DFT results

YScGe (No. 129)
functional: vdW-DF-cx
average DOS within approximately ±0.2 eV of the Fermi level: 1.026 states/eV per atom

Sr2Mg2SiGe (P4mm)
functional: optPBE-vdW
average DOS within approximately ±0.2 eV of the Fermi level: 0.078 states/eV per atom

Zr2CrMn2Fe (No. 12)
functional: vdW-DF-cx
remark: doubtful
average DOS within approximately ±0.2 eV of the Fermi level: 0.864 states/eV per atom
spin polarisation near the Fermi level: 9.87 %
highest spin moment of any atom: 1.919 μB

Ni3Sn-type Ti3In
functional: DFT-LDA
average DOS within approximately ±0.2 eV of the Fermi level: 1.050 states/eV per atom

Mg2AlSi (No. 38)
functional: DFT-LDA
average DOS within approximately ±0.2 eV of the Fermi level: 0.269 states/eV per atom
Fermi velocity averaged over the Fermi surface: 7.809 10⁵ m/s

Sn2PbSi (I-42d), +2% uniaxial strain along [110]
functional: DFT (PBEsol)
average DOS within approximately ±0.2 eV of the Fermi level: 0.090 states/eV per atom
strain-induced change in total energy: 2.384 meV atom⁻¹
σ_uniaxial (tensile > 0): 1.187 GPa

CoB (No. 187), on the lattice of RuB
functional: SCAN
average DOS within approximately ±0.2 eV of the Fermi level: 0.498 states/eV per atom
Fermi velocity averaged over the Fermi surface: 4.539 10⁵ m/s
spin polarisation near the Fermi level: -19.59 %
highest spin moment of any atom: 1.151 μB

BaNiSe3 (No. 194)
functional: DFT (PBEsol)
average DOS within approximately ±0.2 eV of the Fermi level: 0.755 states/eV per atom
stiffness matrix element C11: 54.03 GPa
stiffness matrix element C12: 52.71 GPa
stiffness matrix element C13: 29.84 GPa
stiffness matrix element C33: 56.12 GPa
stiffness matrix element C44: -9.95 GPa